Formula	System	Functional	Remark	Result
SiOCH, modeled as methylated amorphous SiO2 with 2.8 Si-CH3 and 1.4 OH per nm²	reaction C4H11O3Si* + H* → C4H10 + H2O3Si* at a full inhibitor layer of butyltrihydroxysilane (bound by Si(nBu)(OH)3 → SiC4H11O3* + H*; 2.8 per nm²), 1.45 nm² periodic slab model	transition-state theory on ωB97M-V//r2SCAN+rVV10	r2SCAN+rVV10 missed its lab check on layers' densities and losses; one patch of a glass that a learned potential made; the slab may have a lower form	Arrhenius activation energy of the forward reaction (250 °C) 2.54 eV; log10 of the rate constant of the forward reaction in s⁻¹ (250 °C) -11.6; log10 of the reverse rate constant in s⁻¹ (250 °C) -21.1; log10 of the rate constant of desorption of the gaseous product in s⁻¹ (250 °C) 12.8
amorphous HfO2 with 6.7 OH per nm²	reaction C3H9OSi* + H* → C3H10OSi at a full inhibitor layer of (dimethylamino)trimethylsilane (bound by SiMe3(NMe2) + H* → SiC3H9* + C2H7N; 2.5 per nm²), 1.19 nm² cell	transition-state theory on rev-vdW-DF2//r2SCAN+rVV10	r2SCAN+rVV10 missed its lab check on layers' densities and losses; one patch of a glass that a learned potential made	Arrhenius activation energy of the forward reaction (250 °C) 0.64 eV; log10 of the rate constant of the forward reaction in s⁻¹ (250 °C) 6.3; Arrhenius activation energy of desorption of the gaseous product (250 °C) 1.22 eV; log10 of the rate constant of desorption of the gaseous product in s⁻¹ (250 °C) 6.7
amorphous Al2O3 with 7.2 OH per nm²	reaction C3H9OSi* + H* → C3H10OSi at a full inhibitor layer of chlorotrimethylsilane (bound by SiMe3Cl + H* → SiC3H9* + HCl; 2.7 per nm²), 1.11 nm² cell	transition-state theory on ωB97M-V//r2SCAN+rVV10	r2SCAN+rVV10 missed its lab check on layers' densities and losses; one patch of a glass that a learned potential made; the slab has a lower form	Arrhenius activation energy of the forward reaction (250 °C) 0.48 eV; log10 of the rate constant of the forward reaction in s⁻¹ (250 °C) 8.2; log10 of the reverse rate constant in s⁻¹ (250 °C) 11.3; Arrhenius activation energy of desorption of the gaseous product (250 °C) 1.01 eV; log10 of the rate constant of desorption of the gaseous product in s⁻¹ (250 °C) 8.9
amorphous Si3N4 with surface densities of 4.3 NH2 and 4.3 NH per nm²	reaction C3H8Cl2NSi* + H* → C3H9Cl2NSi at a full inhibitor layer of trichloro(propyl)silane (bound by Si(nPr)Cl3 + H* → SiC3H7Cl2* + HCl; 2.6 per nm²), 1.16 nm² periodic slab model	transition-state theory on r2SCAN+rVV10	this method missed its lab check on layers' densities and losses; its edge-sharing tetrahedra may be unusually reactive; one patch of a glass that a learned potential made; the slab has a lower form	Arrhenius activation energy of the forward reaction (250 °C) 2.75 eV; log10 of the prefactor of the forward reaction in s⁻¹ (250 °C) 13.5; log10 of the rate constant of the forward reaction in s⁻¹ (250 °C) -13.1